Compound	Space group	Case	Theory	Result
orthorhombic IrAgCu2Al4	Cmm2	lattice fixed to that of IrCoCu2Al4	DFT (PBEsol)	density of electronic states g(E) within roughly 0.2 eV on either side of the Fermi level 0.287 states/eV per atom
orthorhombic ZnAlNO	Pca21	-	r2SCAN+D3(BJ)	εs 8.5
trigonal MgTlO6Cl	P312	-	MACE-MPA-0 (machine-learned potential)	stiffness matrix element C11 84.53 GPa; stiffness matrix element C12 142.1 GPa; stiffness matrix element C13 35.01 GPa; stiffness matrix element C33 109.3 GPa; stiffness matrix element C44 -51.99 GPa
MgTi2Ir3	P4/mmm	-	HSE06 hybrid DFT	density of electronic states g(E) within roughly 0.2 eV on either side of the Fermi level 0.366 states/eV per atom